Crystal; Symmetry; Theory; Remark; Elastic-constant Debye temperature TD [K]
orthorhombic PtSi; Pnma; r²SCAN; -; 336.1
LiGeBiTe3; P3m1, no. 156; PBEsol; -; 203.1
SnPb2CdTe4; P2/m, no. 10; PBEsol; -; 178.2
Zr3Pt3ZnGa2; Amm2, no. 38; PET-MAD-S 1.6 (machine-learned potential); -; 293.6
MnSn4Te4Se; I4; MACE-MPA-0 (machine-learned potential); -; 181.5
In4AlAsSb4; Imm2; SevenNet-0+D3(BJ) (machine-learned potential); -; 157.8
Y2Co2In; C2/c, no. 15; MACE-MPA-0 (machine-learned potential); -; 276.0
ordered CdS0.2Se0.8; C2/m, no. 12; PET-MAD-S 1.6 (machine-learned potential); -; 254.9
YMn4Si2; Cmmm, no. 65; PBEsol; -; 623.0
Tl6Cd2BiSb; Pm; SevenNet-0 (machine-learned potential); doubtful: it relaxed to a cell whose proportions differ from the given one's by over 8%; 57.48
CdZn4SSe4; I-4m2, no. 119; PBEsol; -; 260.7
Mo2RhCo; Pmmm; PBEsol; -; 490.4